DFT results

Calculations on an In atom (neighbours O at 2.09, 2.09, 2.12, 2.13 and 2.30 Å; nearest metal Zn at 3.06 Å; 4.6 Å from the defect) at an O vacancy (charge +1; the missing O was bonded to 2 In, 1 Ga and 1 Zn; nearest metals Zn at 1.7 Å, Ga at 1.9 Å, In at 2.3 Å, In at 2.7 Å and Zn at 3.8 Å) in low-density a-InGaZnO4 (ρ = 5.53 g/cm³) with HSE06 on r2SCAN geometries (remark: a learned potential made the glass; this form is never the stable one in HSE06) yield a net s spin on the atom (in its PAW sphere) of 0.002 electrons, a net p spin on the atom (in its PAW sphere) of 0.000 electrons and a net d spin on the atom (in its PAW sphere) of 0.000 electrons.